Simulation summary

Task: estimate the rev-vdW-DF2 result for Mo(HCl)NCl3* on the Mo/N-terminated β-Mo2N(001) surface (remark: some starts fell apart, so it may be short-lived).
Answer: total net Bader charge summed over the adsorbate atoms -1.35 e, ΔWF on adsorption, 1.08 nm² per adsorbate 0.15 eV and top harmonic vibrational frequency of the adsorbed species 2704 1/cm

Q: What does r²SCAN+rVV10 give for SiCl4/Rh(111), clean surface (molecular adsorbate, areal density 1.01 nm⁻²) (remark: at best metastable, as a reacted form is lower in r2SCAN+rVV10)?
A: The q_ads (Bader, net) is 0.01 e and the adsorbate-induced work function change is -0.90 eV.

Task: estimate the r²SCAN+rVV10 result for In(NMe2)3 adsorbed on bare amorphous InGaZnO4 (molecular adsorbate, areal density 0.86 nm⁻²) (remark: one small patch, and a learned potential made the glass).
Answer: q_ads (Bader, net) 0.26 e and adsorption-induced change in vacuum level, ΔE_vac -1.59 eV

Q: What does rev-vdW-DF2 give for Ru(Me-amd) adsorbed on Ru(10-11) (Me-amd: N,N'-dimethylacetamidinate)?
A: The total net Bader charge summed over the adsorbate atoms is -0.52 e, the ΔWF on adsorption, 0.93 nm² per adsorbate is -1.28 eV and the top harmonic vibrational frequency of the adsorbed species is 3024 1/cm.

Q: What does r²SCAN+rVV10 give for InMe3 adsorbed on hydroxylated wurtzite ZnO(10-10), with 3.0 terminal OH, 3.0 bridging OH and 3.0 H2O per nm² (coverage 0.75 per nm², intact) (remark: a bond of the surface opens)?
A: The q_ads (Bader, net) is -0.05 e and the adsorption-induced change in vacuum level, ΔE_vac is 0.61 eV.

Q: What does rev-vdW-DF2 give for MoCl adsorbed on (112)-oriented, Si-terminated tetragonal MoSi2 after predeposition of 7.3 Si atoms per nm² (supercell area of 1.24 nm²) (remark: the surface itself rearranges; the layer rearranges into a higher form than its reference, and a lower one may exist; the search may have missed a lower arrangement of the layer)?
A: The total net Bader charge summed over the adsorbate atoms is -0.12 e, the change in work function due to adsorption is 0.32 eV and the top harmonic vibrational frequency of the adsorbed species is 303 1/cm.

Q: What does rev-vdW-DF2 give for Ni(NO) adsorbate on NiSi2(111), Si-terminated?
A: The total net Bader charge summed over the adsorbate atoms is -0.06 e, the ΔWF on adsorption, 1.15 nm² per adsorbate is -0.11 eV and the top harmonic vibrational frequency of the adsorbed species is 1783 1/cm.

Task: estimate the rev-vdW-DF2 result for atomic H adsorbed on Al-terminated RuAl(100) precovered with 1.9 tmm per nm² (1.07 nm² cell, tmm: trimethylenemethane).
Answer: total net Bader charge summed over the adsorbate atoms -0.76 e, change in work function due to adsorption 0.28 eV and top harmonic vibrational frequency of the adsorbed species 1680 1/cm

Task: estimate the r²SCAN+rVV10 result for acetic acid adsorbed on Si(100)-(2×1), with one F on each dimer atom (coverage 0.85 per nm², intact) (remark: at best metastable, as a reacted form is lower in r2SCAN+rVV10).
Answer: q_ads (Bader, net) 0.04 e and adsorption-induced change in vacuum level, ΔE_vac -0.84 eV

Q: What does rev-vdW-DF2 give for SiH2OC(CH3)(CHC(CH3)(O)) adsorbed on Ni(111) (remark: some starts fell apart, so it may be short-lived)?
A: The total net Bader charge summed over the adsorbate atoms is -0.31 e, the ΔWF on adsorption, 0.85 nm² per adsorbate is -0.86 eV and the top harmonic vibrational frequency of the adsorbed species is 3062 1/cm.

Task: estimate the r²SCAN+rVV10 result for tBuNH2 adsorbed on bare C54-TiSi2(001) (molecular adsorbate, areal density 0.64 nm⁻²) (remark: the thin slab distorts; the surface is metastable, as it has a lower form).
Answer: q_ads (Bader, net) -0.01 e and adsorbate-induced work function change -0.61 eV

Task: estimate the r²SCAN+rVV10 result for BuPO3H2 adsorbed on bare Mo(110) (molecular adsorbate, areal density 0.65 nm⁻²).
Answer: q_ads (Bader, net) -0.16 e and adsorbate-induced work function change -0.83 eV

Q: What does r²SCAN+rVV10 give for acetone adsorbed on α-cristobalite SiO2(101) with 4.9 single silanols per nm² (molecular adsorbate, areal density 0.61 nm⁻²)?
A: The q_ads (Bader, net) is 0.05 e and the adsorption-induced change in vacuum level, ΔE_vac is -0.53 eV.

Q: What does r²SCAN+rVV10 give for N2O adsorbed on bare Ge(100), with buckled dimers (p(2×2)) (coverage 0.78 per nm², intact) (remark: at best metastable, as a reacted form is lower in r2SCAN+rVV10)?
A: The q_ads (Bader, net) is -0.04 e and the adsorption-induced change in vacuum level, ΔE_vac is -0.09 eV.

Q: What does r²SCAN+rVV10 give for CO adsorbed on amorphous Al2O3 with 7.2 F per nm² (coverage 0.90 per nm², intact) (remark: one small patch, and a learned potential made the glass; the surface is metastable, as it has a lower form)?
A: The q_ads (Bader, net) is 0.01 e and the adsorption-induced change in vacuum level, ΔE_vac is -0.45 eV.

Task: estimate the r²SCAN+rVV10 result for acetic acid adsorbed on bare β-Si3N4(0001) (molecular adsorbate, areal density 0.67 nm⁻²) (remark: the surface is metastable, as it has a lower form; at best metastable, as a reacted form is lower in r2SCAN+rVV10).
Answer: q_ads (Bader, net) -0.42 e and adsorption-induced change in vacuum level, ΔE_vac -0.09 eV

Q: What does rev-vdW-DF2 give for SiH2F adsorbate on TaSi2(10-12), Si-terminated?
A: The total net Bader charge summed over the adsorbate atoms is -0.30 e, the ΔWF on adsorption, 1.53 nm² per adsorbate is -0.03 eV and the top harmonic vibrational frequency of the adsorbed species is 2176 1/cm.

Q: What does rev-vdW-DF2 give for SiH2I adsorbed on Si-terminated PtSi(011) (axes b < a < c) precovered with 3.8 CH2CHCH2 per nm² (supercell area of 1.58 nm²)?
A: The total net Bader charge summed over the adsorbate atoms is -0.09 e, the change in work function due to adsorption is 0.37 eV and the top harmonic vibrational frequency of the adsorbed species is 2200 1/cm.

Task: estimate the r²SCAN+rVV10 result for hexafluorobutadiene adsorbed on bare InP(110) (molecular adsorbate, areal density 0.68 nm⁻²).
Answer: q_ads (Bader, net) -1.15 e and adsorption-induced change in vacuum level, ΔE_vac 0.42 eV

Q: What does r²SCAN+rVV10 give for ZnEt2 adsorbed on bare AlN(10-10) (molecular adsorbate, areal density 0.59 nm⁻²) (remark: at best metastable, as a reacted form is lower in r2SCAN+rVV10)?
A: The q_ads (Bader, net) is -0.22 e and the adsorption-induced change in vacuum level, ΔE_vac is -0.31 eV.

Task: estimate the r²SCAN+rVV10 result for benzene adsorbed on bare NiSi(010), in the setting Pnma, whose b is the shortest axis (coverage 0.89 per nm², intact) (remark: the thin slab distorts; the surface is metastable, as it has a lower form).
Answer: q_ads (Bader, net) -1.30 e and adsorbate-induced work function change -0.92 eV

Q: What does r²SCAN+rVV10 give for hexafluoroacetylacetone (enol) adsorbed on bare Cu2O(111) (molecular adsorbate, areal density 0.81 nm⁻²) (remark: at best metastable, as a reacted form is lower in r2SCAN+rVV10)?
A: The q_ads (Bader, net) is -0.16 e and the adsorption-induced change in vacuum level, ΔE_vac is 0.55 eV.

Q: What does r²SCAN+rVV10 give for SiMe3F adsorbed on amorphous HfO2 with 6.7 OH per nm² (coverage 0.84 per nm², intact) (remark: one small patch, and a learned potential made the glass)?
A: The q_ads (Bader, net) is 0.00 e and the adsorption-induced change in vacuum level, ΔE_vac is -0.45 eV.

Q: What does rev-vdW-DF2 give for Co(0001) with adsorbed CH3C(CH3)OH?
A: The total net Bader charge summed over the adsorbate atoms is -0.22 e, the ΔWF on adsorption, 0.85 nm² per adsorbate is -0.83 eV and the top harmonic vibrational frequency of the adsorbed species is 3526 1/cm.